monoclinic Si5Ge3 in Cm, monoclinic was studied in PW91 (remark: doubtful: it includes the strain energy of another functional's geometry), where its mixing energy relative to Si and Ge in the C2/m structure equals 14.94 meV per atom.

Within PBEsol, SiGe3 in Cm is found to have a mixing energy relative to Si and Ge in the C2/m structure of 6.84 meV per atom.